Computed values

CaPd3B (space group P4mm, tetragonal); HSE; bulk modulus: 127 GPa
ScTiP2 (space group P4/mmm, tetragonal); GGA-PBEsol; resistivity at 300 K: 28.7 μΩ cm
MgGa2GeO6 (space group R3, rhombohedral), on the lattice of MgGa2SnO6; HSE; calculated band gap: 4.15 eV
NbVW2 (space group P4/mmm, tetragonal); HSE12; volume: 15.5 Å³/atom
KNaTiF6 (space group P312, trigonal); DD-RSH-CAM; calculated band gap: 12.56 eV
FeAuF6 (space group R-3); LDA+U; largest spin moment on one atom: 4.138 μB
Mg3Cd2ZnO6 (space group Amm2); r2SCAN+rVV10; bulk modulus: 137 GPa
K2CaZnSTe2 (space group Cm); DFT-LDA; hole mass (harmonic mean over directions): 0.700 m_e
KAuS2 (space group P4/mbm, tetragonal); TASK; electron effective mass: 0.78 m_e
CsVAs2 (space group Fd-3m, cubic); PET-OMAD-S (machine-learned potential); volume: 35.6 Å³/atom
RuPt2RhAl2 (space group P-4m2, tetragonal); r²SCAN; formation energy: -0.21 eV/atom
ordered Sr0.5Ca0.5O (space group I4_1/amd, tetragonal); r²SCAN; lowest optical phonon at the zone centre (negative if imaginary): 142.9 cm⁻¹; mean lattice thermal conductivity at 300 K: 7.756 W/(m K); lattice thermal conductivity across the c axis at 300 K: 7.720 W/(m K); lattice thermal conductivity along the c axis at 300 K: 7.826 W/(m K); mean lattice thermal conductivity at 300 K with a single isotope of each element: 7.782 W/(m K)
AuBGeO4 (space group I-4, tetragonal); r²SCAN; volume: 12.2 Å³/atom
Ti2PdN (space group R-3m); PET-OMat-S (machine-learned potential); shear modulus (Hill average): 82.24 GPa; Young's modulus (Hill average): 213.3 GPa; elastic constant C11: 309.3 GPa; elastic constant C12: 83.70 GPa; elastic constant C13: 104.7 GPa; elastic constant C33: 380.6 GPa
Ta2MoVC4 (space group Pmm2, orthorhombic); GGA-PBEsol; lattice constant a: 2.950 Å; lattice constant b: 5.603 Å; lattice constant c: 5.073 Å; density: 11.03 g/cm³; mean distance to the nearest neighbour: 2.171 Å
Mg2PtZn (space group P4/mmm, tetragonal); WC; density of states within about 0.2 eV of the Fermi level: 0.301 states/eV per atom
Cu2GeTe3 (space group Imm2, orthorhombic); r²SCAN (remark: metallic, and in good metals electrons carry most of the heat; the lattice part leaves out scattering by electrons, so may be too high); electronic thermal conductivity by Wiedemann Franz at 300 K (PBEsol + spin-orbit coupling): 9.800 W/(m K); lowest optical phonon at the zone centre (negative if imaginary): 48.69 cm⁻¹; mean lattice thermal conductivity at 300 K: 9.139 W/(m K); mean lattice thermal conductivity at 300 K with a single isotope of each element: 9.356 W/(m K) [experiment: Cu2GeTe3 (phase not stated): thermal conductivity 13 W/(m K) (sample with excess Te)]
V3Fe (space group Pm-3n, cubic); GGA-PBEsol; density: 7.169 g/cm³; mean distance to the nearest neighbour: 2.362 Å; lattice constant a: 4.589 Å; mean distance from the Fe site to its 12 nearest neighbours: 2.566 Å
RbNaLi2Te2 (space group P4mm); GGA-PBEsol; volume: 29.4 Å³/atom
YIr2GeP (space group I4mm, tetragonal); DFT-LDA; density of states within about 0.2 eV of the Fermi level: 0.365 states/eV per atom
GaPSSe3 (space group P1, triclinic), +0.5% biaxial strain in the (001) plane; HSE; calculated smallest direct gap: 2.945 eV
CsGaSe2 (space group C2/c, monoclinic); HSE (remark: doubtful: it includes the strain energy of another functional's geometry); formation energy: -1.12 eV/atom
HfAlSe (space group P4/nmm, tetragonal); optB86b-vdW; density of states within about 0.2 eV of the Fermi level: 0.434 states/eV per atom
ordered Ba3Mg0.5Zn0.5Se4 (space group R32, rhombohedral); HISS+SOC; volume: 32.8 Å³/atom
ordered Mg0.5Cd0.5Se (space group I-42d, tetragonal); HSE; calculated band gap: 2.54 eV
Mg2Pd3Ga (space group P-3m1, trigonal); GGA-PBEsol; density of states within about 0.2 eV of the Fermi level: 0.395 states/eV per atom; Drude plasma energy (mean over directions): 7.091 eV; Drude plasma energy (in the basal plane): 7.175 eV; Drude plasma energy (along c): 6.918 eV; resistivity times mean free path, ρλ (mean over directions): 8.681 10⁻¹⁶ Ω m²; resistivity times mean free path, ρλ (in the basal plane): 8.422 10⁻¹⁶ Ω m²
AgNCO (space group Cmcm, orthorhombic); HSE06+D3 (remark: doubtful: it relaxed to a cell whose proportions differ from the given one's by over 8%); volume: 15.9 Å³/atom
LaHf2Al4 (space group I4/mmm, tetragonal); r²SCAN; volume: 21.1 Å³/atom
Ti3VRh2Pt2 (space group Fmmm, orthorhombic); r²SCAN (remark: not the ground state; doubtful); volume: 14.7 Å³/atom
YScV2O8 (space group I-4, tetragonal), +1.5% biaxial strain in the (001) plane; MS-PBEl; energy relative to the unstrained cell: 3.827 meV/atom; mean in-plane stress, positive in tension: 3.836 GPa
Ca4N2HCl (space group R-3m, rhombohedral); r2SCAN+D3(BJ)-ATM (remark: doubtful); hole mass (harmonic mean over directions): 2.930 m_e
Ba2RuN2 (space group I4/mmm, tetragonal); SCAN+rVV10; volume: 22.4 Å³/atom